## tetragonal VLaCsO4 in P4/nmm
PBE+U results
magnetic moment: 0.00 μB/atom